Relaxed structures from a DFT study of a Si vacancy near the interface of HfO2/SiO2 on Si0.75Ge0.25(001) strained to Si

They can include metastable forms and reference structures, such as a clean host or a free molecule. Learned potentials proposed many of the starting structures, and made any amorphous part.

A periodic cell (Ge22H4Hf33O130Si99, charge -4), relaxed in r2SCAN:
288
Lattice="10.8885 0 0 0 10.8885 0 1.0626 -0.3853 38.1647" pbc="T T T"
O 2.882 2.725 0.08
O 8.306 8.123 0.2
Si 4.078 3.834 0.254
Si 2.07 7.065 0.336
Si 4.164 9.347 0.343
Si 1.64 1.705 0.355
Si 9.573 9.133 0.351
Si 7.51 1.717 0.541
Si 9.103 3.518 0.546
Si 7.349 6.864 0.563
Ge 2.863 0.017 1.573
Si 5.701 2.753 1.645
Si 8.558 -0.017 1.697
Si 3.083 5.47 1.655
Si 0.29 7.915 1.701
Ge 5.648 8.087 1.703
Ge 0.084 2.723 1.761
Ge 8.585 5.367 1.973
Si 4.255 1.409 2.959
Ge 1.321 4.432 2.952
Si 1.521 9.501 2.979
Ge 7.112 9.493 3.038
Si 6.943 4.099 3.143
Si 9.751 1.31 3.211
Si 4.302 6.787 3.158
Si 10.475 6.213 3.591
Ge 2.784 2.848 4.318
Si 5.606 0.019 4.379
Ge 8.585 7.95 4.407
Si 2.865 8.195 4.407
Si 8.336 2.741 4.479
Si 5.644 5.464 4.529
Si 0.233 10.83 4.478
Si 1.266 6.833 5.49
Si 9.755 4.294 5.595
Si 6.929 1.388 5.743
Si 1.518 1.416 5.788
Si 4.175 4.137 5.757
Si 9.685 9.534 5.799
Si 4.24 9.56 5.766
Si 7.012 6.837 5.855
Ge 2.709 5.536 7
Ge 8.288 0.028 7.136
Si 2.906 0.078 7.142
Ge 5.532 2.741 7.12
Si 10.981 2.825 7.06
Si 8.375 5.439 7.145
Ge 11.041 8.151 7.138
Si 5.594 8.204 7.162
Si 9.68 1.426 8.477
Si 1.461 4.13 8.481
Ge 6.931 4.139 8.519
Si 4.179 6.823 8.46
Ge 1.513 9.585 8.517
Si 4.233 1.389 8.572
Si 9.665 6.811 8.562
Si 6.947 9.547 8.554
Si 5.63 0.042 9.924
Si 10.967 0.033 9.866
Ge 8.286 2.716 9.929
Si 2.87 2.826 9.855
Si 5.525 5.489 9.884
Si 11.034 5.464 9.919
Ge 2.899 8.192 9.932
Si 8.304 8.19 9.921
Si 1.482 1.421 11.097
Si 6.898 6.841 11.244
Si 4.233 4.135 11.325
Si 9.634 4.133 11.26
Si 1.496 6.822 11.306
Si 4.31 9.572 11.275
Si 9.634 9.566 11.322
Si 6.941 1.359 11.385
Ge 2.888 0.129 12.477
Ge 10.989 2.677 12.525
Si 5.589 2.753 12.737
Si 2.91 5.549 12.69
Ge 8.254 5.495 12.664
Ge 5.623 8.197 12.739
Si 11.03 8.2 12.658
Si 8.277 -0.013 12.785
Ge 1.497 4.085 13.874
Si 1.583 9.613 13.852
Si 4.217 1.349 14.054
Si 9.708 1.331 14.055
Si 6.915 4.117 14.143
Si 9.672 6.867 14.056
Si 4.181 6.91 14.184
Ge 6.981 9.53 14.345
Si 2.578 2.519 15.226
Si 10.846 5.227 15.212
Si 0.488 0.186 15.289
Si 8.64 2.981 15.305
Si 3.198 8.777 15.325
Si 4.989 10.431 15.376
Si 5.784 5.761 15.464
Si 8.204 7.839 15.636
O 1.509 1.388 15.738
O 9.742 4.119 15.779
O 7.009 6.758 15.886
H 0.719 5.839 16.321
O 8.099 2.216 16.644
O 3.013 3.319 16.571
O 11.133 10.248 16.692
H 5.213 -0.023 16.785
O 2.411 8.646 16.791
O 5.097 5.405 16.899
O 8.854 8.056 17.134
Si 1.228 9.365 17.665
Si 2.557 3.38 18.125
O 6.439 3.547 18.098
Si 7.824 2.707 18.166
O 1.034 3.979 18.238
O 10.003 5.9 18.168
Si 5.287 4.663 18.321
Si 9.749 7.488 18.382
O 11.179 8.248 18.361
O 9.202 3.453 18.625
O 2.644 1.893 18.719
O 3.792 4.212 18.795
Si 10.466 4.481 18.829
O 1.933 10.268 18.799
O 7.454 1.456 19.088
O 5.905 5.589 19.491
Si 2.052 0.743 19.679
O 8.992 7.726 19.811
O 11.438 1.244 20.051
O 6.652 10.039 20.106
Si 7.532 0.494 20.383
O 10.674 4.706 20.395
O 9.13 0.2 20.556
O 2.936 0.554 20.999
Si 6.344 5.192 21.015
Si 10.372 0.982 21.219
O 7.789 4.505 21.208
Si 9.18 7.962 21.424
O 4.1 8.146 21.379
Hf 5.925 8.826 21.48
O 5.261 4.121 21.608
O 3.222 5.711 21.737
O 7.079 1.175 21.761
O 6.339 6.638 21.758
O 10.382 8.883 21.779
O 9.995 2.371 22.028
Hf 9.652 4.415 22.012
O 9.298 6.534 22.247
O 7.84 8.536 22.218
O 2.816 3.122 22.307
Si 3.845 4.351 22.333
Si 3.142 7.23 22.32
O 1.638 7.715 22.27
O 11.01 0.226 22.498
O 5.309 10.237 22.769
Hf 3.177 0.946 22.94
O 11.239 4.749 23.285
Hf 0.772 9.176 23.293
O 2.623 9.95 23.46
Hf 7.572 6.667 23.55
Hf 6.603 0.88 23.676
O 4.878 1.941 23.701
O 1.593 1.753 23.869
O 3.654 7.249 23.909
O 3.802 4.59 23.993
O 6.427 5.037 23.995
Hf 10.435 1.491 24.127
O 8.819 4.842 24.116
O 8.404 2.004 24.152
Hf 1.826 3.777 24.287
O 6.007 7.68 24.389
Hf 4.633 9.286 24.601
O 11.472 7.781 24.804
Hf 10.412 5.986 24.874
O 10.675 10.592 24.939
O 8.793 7.418 24.971
O 6.539 10.191 24.958
Hf 4.982 5.954 25.119
Hf 7.441 3.608 25.193
O 3.782 0.33 25.258
O 10.998 3.011 25.411
O 1.377 5.424 25.558
O 6.525 1.729 25.662
Hf 4.494 2.214 25.853
O 2.673 3.028 26.043
O 5.535 4.04 26.115
O 3.364 8.645 26.052
Hf 1.977 7.228 26.314
O 6.731 6.24 26.491
O 3.701 6.055 26.68
O 8.628 9.706 26.739
O 9.91 5.995 26.795
Hf 6.599 10.574 26.934
Hf 8.345 7.594 26.979
Hf 10.49 10.389 26.982
O 1.558 0.735 27.09
O 7.988 3.721 27.073
Hf 3.13 10.355 27.106
O 9.979 1.436 27.232
O 1.172 9.043 27.166
Hf 0.964 2.643 27.31
O 4.71 1.058 27.548
O 6.676 8.684 27.804
Hf 6.529 4.93 28.046
O 7.264 1.109 28.343
O 1.828 6.77 28.329
O 9.939 7.875 28.316
O 10.4 3.862 28.391
Hf 8.864 2.449 28.54
O 2.269 3.711 28.509
O 4.908 3.738 28.683
Hf 3.398 5.406 28.674
O 8.064 6.085 28.736
Hf 10 5.807 28.95
O 5.215 6.391 29.009
O 2.779 9.621 29.088
O 10.587 10.303 29.107
Hf 11.676 8.485 29.224
Hf 5.609 1.901 29.31
O 0.931 1.823 29.581
O 7.302 3.441 29.581
Hf 5.826 8.284 29.564
O 5.43 10.41 29.751
O 3.776 1.459 30.104
Hf 2.38 2.904 30.387
O 11.051 6.898 30.388
O 9.262 1.845 30.458
O 2.926 5.07 30.569
O 7.394 8.083 30.623
Hf 3.66 10.309 30.689
Hf 10.89 0.463 30.787
O 9.549 4.617 30.952
O 4.476 8.444 31.115
O 0.882 9.332 31.135
O 5.859 2.512 31.417
Hf 7.924 3.208 31.564
O 1.978 0.812 31.789
O 1.075 3.653 31.838
Si 10.59 4.448 32.163
Si 7.722 8.358 32.173
O 3.506 3.335 32.276
O 7.145 4.903 32.345
Hf 11.172 7.822 32.377
O 9.885 0.093 32.505
O 2.414 7.166 32.453
O 9.185 7.825 32.479
O 7.469 9.923 32.476
Hf 2.515 5.136 32.637
Si 4.854 2.571 32.696
O 7.787 1.677 32.82
O 11.248 5.751 32.852
O 3.248 9.795 32.89
O 6.537 7.564 33.041
Si 8.398 0.222 33.109
O 4.3 1.08 33.072
Hf 4.085 7.902 33.145
Si 2.786 0.433 33.165
O 4.773 5.905 33.151
O 9.793 3.503 33.255
Si 6.417 5.902 33.353
O 5.458 3.286 34.036
O 11.211 8.659 34.192
O 1.959 0.732 34.486
O 2.512 5.128 34.605
O 8.233 0.011 34.73
O 7.193 5.802 34.796
Si 10 3.362 34.912
O 3.429 7.567 35.004
O 11.53 2.823 35.251
O 9.661 4.845 35.435
O 8.808 2.432 35.454
O 3.503 2.503 35.505
O 9.288 7.397 35.523
Si 1.981 1.905 35.614
Si 5.126 2.766 35.561
Si 2.486 6.378 35.63
Si 10.802 8.043 35.62
O 6.196 1.527 35.701
Si 8.527 5.981 35.733
Si 7.803 1.183 35.755
O 11.842 6.837 35.891
O 5.463 3.765 36.803
O 10.942 9.061 36.909
O 1.896 1.206 37.068
O 2.912 5.849 37.103
O 8.114 0.699 37.252
O 8.013 5.823 37.267
H 5.902 9.56 37.324
H 10.61 3.575 37.373
O 4.1 7.902 37.978

A periodic cell (Ge22H4Hf33O130Si99, charge -3, net moment 1 μB), relaxed in r2SCAN:
288
Lattice="10.8885 0 0 0 10.8885 0 1.0626 -0.3853 38.1647" pbc="T T T"
O 2.868 2.729 0.048
Si 4.061 3.839 0.246
O 8.312 8.131 0.154
Si 1.629 1.708 0.344
Si 2.054 7.097 0.336
Si 9.579 9.148 0.325
Si 4.168 9.352 0.336
Si 7.502 1.724 0.537
Si 9.091 3.529 0.542
Si 7.36 6.877 0.549
Ge 2.854 0.016 1.563
Si 5.686 2.755 1.632
Si 3.065 5.483 1.642
Si 8.553 -0.018 1.682
Ge 0.077 2.73 1.75
Si 0.267 7.92 1.688
Ge 5.655 8.091 1.696
Ge 8.593 5.381 1.975
Si 4.258 1.4 2.946
Ge 1.332 4.418 2.953
Si 1.503 9.498 2.961
Ge 7.128 9.482 3.035
Si 6.93 4.108 3.118
Si 4.301 6.787 3.145
Si 9.747 1.31 3.196
Si 10.471 6.105 3.73
Ge 2.797 2.835 4.311
Si 5.611 0.012 4.368
Ge 8.592 7.934 4.417
Si 2.858 8.196 4.388
Si 8.319 2.741 4.451
Si 5.64 5.464 4.521
Si 0.229 10.83 4.468
Si 1.285 6.834 5.509
Si 9.724 4.298 5.584
Si 6.93 1.386 5.737
Si 1.519 1.414 5.778
Si 4.178 4.133 5.752
Si 9.688 9.532 5.796
Si 4.234 9.559 5.757
Si 6.999 6.844 5.853
Si 10.993 2.837 7.043
Ge 2.725 5.533 7.009
Ge 8.291 0.029 7.132
Si 2.906 0.078 7.138
Ge 5.536 2.739 7.117
Si 8.364 5.454 7.147
Ge 11.046 8.156 7.142
Si 5.587 8.21 7.161
Si 9.685 1.433 8.464
Si 1.468 4.13 8.483
Ge 6.937 4.132 8.519
Si 4.187 6.824 8.465
Ge 1.521 9.585 8.519
Si 4.237 1.387 8.57
Si 9.67 6.812 8.564
Si 6.949 9.547 8.553
Si 5.632 0.04 9.926
Si 10.974 0.04 9.86
Ge 8.296 2.712 9.928
Si 2.876 2.821 9.858
Si 5.534 5.487 9.885
Si 11.038 5.462 9.921
Ge 2.904 8.189 9.935
Si 8.308 8.19 9.922
Si 1.492 1.415 11.103
Si 6.905 6.836 11.248
Si 4.242 4.133 11.326
Si 9.646 4.125 11.264
Si 1.502 6.819 11.31
Si 4.314 9.566 11.279
Si 9.643 9.567 11.319
Si 6.95 1.355 11.385
Ge 2.888 0.116 12.488
Ge 11.005 2.672 12.535
Si 5.598 2.747 12.737
Si 2.918 5.546 12.695
Ge 8.26 5.482 12.663
Ge 5.629 8.193 12.743
Si 11.037 8.198 12.662
Si 8.288 -0.016 12.787
Ge 1.516 4.077 13.888
Si 1.589 9.6 13.877
Si 9.681 6.853 14.05
Si 4.231 1.337 14.051
Si 9.725 1.321 14.061
Si 6.928 4.104 14.15
Si 4.188 6.909 14.192
Ge 6.994 9.523 14.345
Si 2.6 2.504 15.231
Si 10.855 5.218 15.214
Si 0.5 0.179 15.314
Si 8.659 2.968 15.311
Si 3.214 8.778 15.348
Si 5.007 10.427 15.379
Si 5.796 5.754 15.457
Si 8.214 7.824 15.624
O 1.523 1.383 15.751
O 9.754 4.111 15.797
O 7.016 6.752 15.901
H 0.723 5.837 16.325
O 3.052 3.272 16.594
O 8.14 2.187 16.657
O 11.161 10.265 16.741
H 5.23 -0.021 16.789
O 2.446 8.672 16.835
O 5.104 5.39 16.897
O 8.882 8.032 17.125
Si 1.25 9.374 17.704
Si 2.585 3.34 18.139
O 6.456 3.518 18.08
Si 7.843 2.683 18.167
O 1.057 3.935 18.245
O 10.036 5.876 18.183
Si 5.302 4.629 18.299
Si 9.775 7.466 18.364
O 11.197 8.238 18.381
O 9.214 3.431 18.658
O 2.685 1.869 18.774
O 3.812 4.194 18.808
Si 10.494 4.45 18.828
O 1.938 10.248 18.883
O 7.438 1.452 19.112
O 5.943 5.541 19.478
Si 2.088 0.733 19.75
O 8.991 7.691 19.796
O 0.595 1.266 20.123
O 6.688 10.002 20.122
Si 7.561 0.475 20.386
O 10.724 4.684 20.398
O 9.166 0.203 20.512
Si 6.404 5.144 20.988
O 2.951 0.55 21.091
Si 10.371 0.987 21.234
O 7.848 4.487 21.253
Si 9.219 7.939 21.389
Hf 6.022 8.748 21.48
O 5.301 4.116 21.621
O 6.408 6.618 21.689
O 10.421 8.875 21.705
O 7.16 1.114 21.802
O 3.281 5.702 21.875
Hf 9.743 4.412 22.031
O 4.16 8.179 22.047
O 9.999 2.369 22.067
O 7.89 8.536 22.221
O 2.864 3.103 22.343
O 9.337 6.534 22.252
O 1.564 7.632 22.336
Si 3.913 4.308 22.4
O 10.927 0.2 22.536
Si 3.031 7.136 22.557
O 5.449 10.2 22.74
Hf 3.179 1.052 23.042
O 11.308 4.739 23.342
Hf 0.702 9.186 23.291
O 2.576 9.906 23.449
Hf 7.604 6.601 23.517
O 5.047 1.925 23.643
Hf 6.645 0.78 23.698
O 1.506 1.758 23.868
O 6.479 4.983 24.007
O 3.886 4.526 24.064
O 8.865 4.833 24.135
Hf 10.409 1.482 24.16
O 8.406 1.963 24.177
O 3.364 7.165 24.229
O 5.893 7.584 24.205
Hf 4.436 9.164 24.28
Hf 1.88 3.709 24.404
O 11.47 7.783 24.829
Hf 10.461 5.974 24.918
O 10.628 10.546 24.937
O 8.744 7.427 24.964
O 6.19 10.107 25.08
O 3.709 0.323 25.152
Hf 7.485 3.564 25.192
Hf 5.05 5.907 25.171
O 10.979 3.023 25.47
O 6.569 1.641 25.701
Hf 4.482 2.23 25.718
O 1.398 5.449 25.66
O 5.592 4.009 26.137
O 2.66 2.989 26.195
Hf 2.158 7.294 26.197
O 3.704 8.768 26.189
O 6.699 6.274 26.501
O 3.774 6.019 26.702
O 8.564 9.767 26.705
O 9.803 5.983 26.795
Hf 6.749 -0.238 26.935
O 1.428 0.738 27.028
Hf 8.294 7.587 26.953
Hf 10.497 10.371 26.984
O 7.993 3.741 27.078
O 1.27 9.087 27.05
Hf 3.026 10.486 27.053
O 9.902 1.409 27.241
Hf 0.92 2.683 27.372
O 4.684 0.858 27.481
O 6.484 8.799 27.741
Hf 6.501 4.904 28.06
O 9.97 7.955 28.187
O 1.947 6.889 28.261
O 7.241 1.13 28.372
O 10.362 3.895 28.396
Hf 8.855 2.476 28.556
O 2.184 3.817 28.55
O 4.876 3.696 28.664
Hf 3.382 5.454 28.689
O 8.02 6.167 28.716
Hf 9.949 5.842 28.923
O 5.231 6.381 29.029
O 2.767 9.715 29.025
O 10.619 10.311 29.075
Hf 0.839 8.494 29.161
Hf 5.564 1.885 29.34
O 0.926 1.845 29.532
O 7.287 3.472 29.577
Hf 5.772 8.308 29.569
O 5.404 10.465 29.828
O 3.716 1.488 30.054
O 11.057 6.924 30.29
Hf 2.357 2.957 30.389
O 9.273 1.866 30.45
O 2.943 5.106 30.587
O 7.379 8.16 30.563
Hf 3.605 10.338 30.684
Hf 10.899 0.473 30.769
O 9.524 4.654 30.923
O 4.399 8.446 31.06
O 0.93 9.338 31.079
O 5.835 2.506 31.395
Hf 7.915 3.228 31.573
O 1.95 0.834 31.773
O 1.047 3.676 31.821
Si 10.563 4.481 32.139
Si 7.717 8.374 32.128
O 3.487 3.347 32.262
O 7.108 4.906 32.324
O 2.393 7.184 32.447
O 9.183 7.827 32.386
Hf 11.174 7.855 32.352
O 9.875 0.077 32.457
O 7.463 9.927 32.473
Si 4.832 2.577 32.686
Hf 2.502 5.155 32.65
O 7.785 1.676 32.785
O 11.231 5.788 32.806
O 3.214 9.808 32.868
O 4.272 1.081 33.031
O 6.526 7.567 32.972
Si 8.397 0.224 33.095
O 4.75 5.927 33.143
Hf 4.06 7.92 33.144
Si 2.757 0.447 33.158
O 9.759 3.537 33.223
Si 6.396 5.917 33.335
O 5.445 3.287 34.016
O 11.175 8.69 34.146
O 1.928 0.746 34.471
O 2.493 5.149 34.603
O 8.248 0.033 34.712
O 7.176 5.83 34.768
Si 9.98 3.388 34.896
O 3.407 7.588 34.983
O 11.512 2.843 35.212
O 8.781 2.46 35.416
O 9.648 4.876 35.399
O 3.488 2.508 35.467
O 9.26 7.427 35.471
Si 1.96 1.922 35.604
Si 5.113 2.768 35.552
Si 2.458 6.405 35.63
Si 10.77 8.078 35.59
Si 7.797 1.198 35.743
O 6.186 1.528 35.669
Si 8.511 6.008 35.715
O 11.811 6.868 35.832
O 5.45 3.769 36.786
O 10.92 9.092 36.868
O 1.877 1.224 37.051
O 2.87 5.883 37.097
O 8.115 0.72 37.233
O 8.009 5.842 37.245
H 5.91 9.571 37.32
H 10.585 3.567 37.355
O 4.123 7.894 37.953

A periodic cell (Ge22H4Hf33O130Si99, charge -1, net moment 1 μB), relaxed in r2SCAN:
288
Lattice="10.8885 0 0 0 10.8885 0 1.0626 -0.3853 38.1647" pbc="T T T"
O 2.868 2.674 0.065
O 8.353 8.202 0.101
Si 9.459 9.404 0.071
Si 4.008 3.841 0.242
O 2.336 8.25 0.294
Si 1.572 1.717 0.363
Si 7.271 7.012 0.408
Si 3.674 9.217 0.364
Si 7.507 1.863 0.505
Si 9.128 3.652 0.493
Si 1.544 6.842 0.546
Ge 5.503 8.157 1.52
Si 5.684 2.819 1.635
Ge 2.67 -0.004 1.671
Si 8.489 0.099 1.658
Si 3.011 5.436 1.698
Ge 0.052 2.78 1.758
Ge 8.51 5.547 1.783
Si 10.387 7.097 2.606
Si 4.294 1.34 2.92
Ge 6.994 9.577 2.893
Si 1.314 9.353 3.046
Ge 1.585 4.123 3.069
Si 7.012 4.18 3.08
Si 4.321 6.812 3.092
Si 9.793 1.3 3.189
Ge 8.597 8.167 4.132
Si 5.651 0.032 4.348
Si 0.269 5.616 4.331
Ge 2.995 2.691 4.397
Si 8.381 2.761 4.401
Si 2.929 8.24 4.373
Si 0.299 -0.019 4.512
Si 5.701 5.506 4.473
Si 7.011 1.39 5.713
Si 9.787 4.184 5.701
Si 1.629 6.859 5.749
Si 7.159 6.884 5.703
Si 9.739 9.546 5.739
Si 1.621 1.382 5.837
Si 4.316 4.128 5.76
Si 4.331 9.556 5.757
Ge 8.374 0.026 7.117
Ge 5.651 2.73 7.122
Si 0.247 2.803 7.12
Si 8.449 5.513 7.119
Ge 0.203 8.165 7.123
Si 5.751 8.215 7.104
Si 3.006 0.043 7.167
Ge 2.961 5.493 7.152
Si 9.777 1.408 8.48
Si 1.585 4.132 8.539
Ge 7.047 4.144 8.499
Si 4.393 6.842 8.499
Ge 1.596 9.568 8.52
Si 7.044 9.557 8.549
Si 4.33 1.387 8.572
Si 9.76 6.822 8.572
Si 5.722 0.043 9.922
Si 11.071 0.028 9.877
Ge 8.397 2.721 9.92
Si 2.981 2.807 9.887
Si 5.679 5.484 9.918
Si 11.13 5.473 9.932
Ge 3.01 8.182 9.92
Si 8.401 8.205 9.925
Si 1.585 1.409 11.118
Si 4.347 4.132 11.336
Si 9.738 4.13 11.266
Si 1.605 6.822 11.307
Si 7.024 6.846 11.27
Si 4.4 9.575 11.272
Si 9.733 9.568 11.331
Si 7.039 1.362 11.375
Ge 2.983 0.115 12.498
Ge 11.087 2.673 12.534
Si 5.691 2.743 12.744
Si 3.008 5.542 12.692
Ge 8.367 5.489 12.679
Ge 5.71 8.199 12.733
Si 11.132 8.197 12.661
Si 8.369 -0.008 12.782
Ge 1.593 4.082 13.882
Si 1.673 9.605 13.87
Si 4.316 1.343 14.065
Si 9.796 1.333 14.059
Si 7.014 4.114 14.146
Si 9.776 6.862 14.067
Si 4.266 6.919 14.179
Ge 7.062 9.534 14.335
Si 2.665 2.505 15.226
Si 10.943 5.22 15.227
Si 0.569 0.183 15.291
Si 8.734 2.98 15.315
Si 3.284 8.777 15.348
Si 5.869 5.763 15.44
Si 5.081 10.427 15.39
Si 8.278 7.841 15.616
O 1.597 1.376 15.748
O 9.84 4.111 15.808
O 7.089 6.756 15.892
H 0.813 5.826 16.344
O 3.083 3.295 16.588
O 8.186 2.209 16.657
O 11.204 10.251 16.703
H 5.318 -0.03 16.8
O 2.494 8.655 16.825
O 5.153 5.398 16.867
O 8.917 8.076 17.125
Si 1.289 9.365 17.67
Si 2.603 3.379 18.125
O 6.475 3.526 18.085
Si 7.871 2.707 18.16
O 1.078 3.973 18.245
O 10.047 5.91 18.18
Si 5.325 4.646 18.274
Si 9.802 7.502 18.362
O 11.234 8.255 18.384
O 9.232 3.465 18.663
O 2.688 1.91 18.773
O 3.834 4.226 18.794
Si 10.511 4.484 18.814
O 1.969 10.266 18.837
O 7.487 1.477 19.118
O 5.953 5.57 19.455
Si 2.064 0.751 19.689
O 9.018 7.74 19.799
O 11.444 1.26 20.056
O 6.66 10.063 20.15
Si 7.53 0.538 20.418
O 10.727 4.716 20.393
O 9.12 0.234 20.638
O 2.918 0.557 21.045
Si 6.377 5.171 20.969
Si 10.39 1.015 21.23
O 7.82 4.514 21.252
Si 9.189 7.976 21.396
Hf 5.99 8.784 21.471
O 5.27 4.142 21.6
O 6.369 6.641 21.681
O 7.054 1.209 21.803
O 3.238 5.739 21.834
O 10.35 8.94 21.781
Hf 9.711 4.447 21.994
O 10.026 2.399 22.075
O 4.141 8.21 22.057
O 9.311 6.562 22.246
O 7.843 8.551 22.218
O 2.837 3.123 22.334
O 1.54 7.681 22.321
Si 3.876 4.345 22.36
O 11.056 0.268 22.508
Si 3.003 7.166 22.542
O 5.392 10.252 22.741
Hf 3.13 1.016 22.955
O 11.279 4.794 23.319
Hf 0.686 9.216 23.303
Hf 7.566 6.612 23.5
O 2.58 9.935 23.46
Hf 6.566 0.833 23.695
O 4.886 1.933 23.748
O 1.581 1.798 23.912
O 3.827 4.577 24.019
O 6.455 4.985 23.993
Hf 10.424 1.522 24.13
O 8.845 4.843 24.118
O 8.396 1.959 24.173
O 3.334 7.184 24.217
O 5.868 7.591 24.217
Hf 4.432 9.172 24.294
Hf 1.833 3.81 24.351
O 11.448 7.805 24.831
Hf 10.411 6.012 24.905
O 10.62 10.581 24.901
O 8.71 7.428 24.959
O 6.206 10.129 25.057
O 3.702 0.315 25.23
Hf 7.488 3.584 25.185
Hf 5.025 5.899 25.161
O 10.984 3.05 25.432
O 1.362 5.458 25.64
O 6.565 1.651 25.71
Hf 4.525 2.172 25.892
O 2.702 2.989 26.075
O 5.57 3.986 26.102
Hf 2.147 7.291 26.181
O 3.703 8.75 26.196
O 6.677 6.247 26.5
O 3.743 5.993 26.683
O 8.582 9.743 26.689
O 9.766 5.965 26.776
Hf 6.798 -0.271 26.928
O 1.438 0.748 27.019
Hf 8.274 7.561 26.958
O 1.265 9.095 27.033
Hf 10.501 10.394 26.959
O 7.974 3.734 27.078
Hf 3.004 10.447 27.078
O 9.902 1.424 27.2
Hf 0.922 2.687 27.336
O 4.674 0.864 27.523
O 6.468 8.798 27.735
Hf 6.485 4.888 28.069
O 1.938 6.885 28.236
O 9.952 7.92 28.181
O 7.241 1.104 28.362
O 10.368 3.882 28.364
O 2.216 3.77 28.495
Hf 8.852 2.464 28.55
O 4.879 3.644 28.631
Hf 3.357 5.446 28.684
O 8.001 6.147 28.718
Hf 9.931 5.819 28.916
O 5.201 6.363 29.024
O 2.765 9.688 29.035
O 10.6 10.307 29.037
Hf 0.818 8.484 29.134
Hf 5.568 1.847 29.384
O 0.905 1.84 29.515
O 7.276 3.44 29.573
Hf 5.719 8.31 29.571
O 5.379 10.465 29.847
O 3.696 1.479 30.065
O 11.061 6.897 30.256
O 9.26 1.852 30.435
Hf 2.332 2.948 30.38
O 7.333 8.176 30.54
O 2.87 5.089 30.567
Hf 3.574 10.328 30.71
Hf 10.878 0.46 30.756
O 9.516 4.636 30.887
O 0.908 9.324 31.037
O 4.374 8.444 31.085
O 5.814 2.481 31.405
Hf 7.9 3.214 31.571
O 1.919 0.811 31.773
O 1.025 3.638 31.831
Si 10.547 4.461 32.112
Si 7.681 8.351 32.111
O 7.027 4.893 32.234
O 3.469 3.348 32.252
O 9.144 7.773 32.318
Hf 11.137 7.818 32.278
O 9.848 0.069 32.433
O 2.365 7.174 32.462
O 7.449 9.895 32.503
Si 4.801 2.563 32.688
Hf 2.484 5.144 32.679
O 7.761 1.657 32.769
O 11.208 5.771 32.773
O 6.473 7.54 32.933
O 3.174 9.796 32.891
O 4.229 1.072 33.033
Si 8.378 0.21 33.096
O 4.681 5.906 33.14
Si 2.713 0.436 33.171
O 9.708 3.547 33.197
Hf 4.006 7.913 33.193
Si 6.336 5.89 33.271
O 5.409 3.282 34.016
O 11.133 8.739 34.012
O 1.888 0.741 34.481
O 2.354 5.207 34.633
O 8.233 0.056 34.717
O 7.145 5.771 34.677
Si 9.945 3.409 34.873
O 3.378 7.56 35.053
O 11.468 2.842 35.189
O 9.185 7.457 35.293
O 8.729 2.508 35.396
O 9.638 4.907 35.372
Si 10.651 8.188 35.445
O 3.441 2.519 35.465
Si 1.915 1.926 35.606
Si 5.07 2.769 35.553
Si 8.472 6.034 35.601
Si 7.771 1.23 35.735
O 6.153 1.539 35.677
Si 2.332 6.445 35.688
O 11.735 7.064 35.866
O 10.614 9.336 36.605
O 5.387 3.78 36.788
O 1.832 1.238 37.06
O 7.931 5.974 37.117
H 5.121 9.181 37.132
O 8.113 0.791 37.233
O 2.601 5.835 37.174
H 10.717 3.603 37.317
